First-principles data

[r²SCAN] PbNb₃S₆ [P6₃/mcm], neutral S vacancy (V_S), S-rich: defect formation energy = 3.57 eV